Computed values

Within PBEsol, tetragonal IrRh₂Al₃ (P4/mmm, No. 123) (remark: without LO-TO splitting) is found to have a highest zone-center phonon of 414 cm⁻¹. 2H-TaSe2 (P63/mmc) was studied in rev-vdW-DF2 (remark: without LO-TO splitting), where its highest zone-center phonon equals 259 cm⁻¹. Within PET-OMat-S (machine-learned potential), rhombohedral BaCoF₆ (R3̄m, No. 166) (remark: without LO-TO splitting) is found to have a highest zone-center phonon of 571 cm⁻¹. Within r2SCAN, orthorhombic AgLiTe (Pnma, No. 62) (remark: without LO-TO splitting) is found to have a highest zone-center phonon of 319 cm⁻¹. Within PBEsol, tetragonal CaTiAu₂Ge (I4̄m2, No. 119) (remark: without LO-TO splitting) is found to have a highest zone-center phonon of 226 cm⁻¹. L12 TiPt3 (Pm-3m) was studied in PET-OMat-S (machine-learned potential) (remark: without LO-TO splitting), where its highest zone-center phonon equals 168 cm⁻¹. Within PBEsol, hexagonal Sc₂SbSe (P6̄m2, No. 187) (remark: without LO-TO splitting) is found to have a highest zone-center phonon of 271 cm⁻¹. orthorhombic GaAl₃As₃P (Pmm2, No. 25) was studied in PBEsol (remark: without LO-TO splitting), where its highest zone-center phonon equals 423 cm⁻¹.